[r2SCAN meta-GGA] rhombohedral intermetallic Nb₃V₃Rh₂ (No. 155): interband ε2 (3 eV) = 16, interband ε2 (5 eV) = 14